{"compound": "Al4AsIn4P5Sb2", "space_group": "P1", "method": "HSE06", "mixing enthalpy with respect to Cm In2Al2P3Sb and Cm In2Al2As3Sb [meV/atom]": 5.246, "orientationally averaged effective hole mass (harmonic average) [mₑ]": 0.231}
{"compound": "Al4As5In4PSb2", "space_group": "P1", "method": "HSE06", "mixing enthalpy with respect to Cm In2Al2P3Sb and Cm In2Al2As3Sb [meV/atom]": 1.196, "orientationally averaged effective hole mass (harmonic average) [mₑ]": 0.186}